Computed values

At the DFT (r2SCAN) level, Ga2AlP2As [Cm] (-0.8% uniaxial strain along [100]) shows a strain-induced change in total energy of 0.577 meV/atom and an applied uniaxial stress (σ > 0 for tension) of -1.093 GPa. According to r²SCAN+rVV10, GeClBr [Pnma] (remark: without LO-TO splitting) has a highest Γ-point phonon frequency of 302 1/cm. At the revTPSS level, In2Al3P5 [R3m] (remark: doubtful: it includes the strain energy of another functional's geometry) shows a heat of formation of -0.39 eV per atom. According to hybrid DFT (HSE06), tetragonal Ta-W compound Ta3W2 [I4/mmm, tetragonal] has a density of states within about 0.2 eV of the Fermi energy of 0.748 states/eV per atom. According to DFT-PBEsol, rhombohedral rubidium silver hydride (Rb4AgH5) [R-3m, rhombohedral] (remark: without LO-TO splitting) has a highest Γ-point phonon frequency of 834 1/cm. At the WC level, La7Tl [Fm-3m] shows a density of states within about 0.2 eV of the Fermi energy of 1.405 states/eV per atom. At the r²SCAN+rVV10 level, tetragonal Pd-Ni-Ru compound Pd2NiRu5 [I4/mmm, tetragonal] shows a mean atomic volume of 13.4 Å³ per atom. According to WC, cubic Sc-Cu compound ScCu5 [F-43m, cubic] (remark: doubtful: it includes the strain energy of another functional's geometry) has a heat of formation of -0.16 eV per atom. According to PET-OMAD-S (machine-learned potential), trigonal rubidium lithium zinc fluoride (RbLiZnF6) [P312, trigonal] has a mean atomic volume of 15.6 Å³ per atom. According to DFT (r2SCAN), Sr2ZnCd3Sn2Si2 [C2] has a lowest zone-center optical phonon frequency (negative if imaginary) of -56.43 1/cm. At the PET-OMat-S+D3(BJ) (machine-learned potential) level, AlB4N5 [Imm2] (+1% biaxial strain in the (001) plane) shows an average κL at room temperature of 151.3 W/(m K) and an average lattice thermal conductivity of the isotopically pure crystal at room temperature of 169.5 W/(m K). According to r²SCAN+rVV10, CoGa2Se4 [I-42m] has a largest atomic spin magnetic moment of 2.373 μ_B.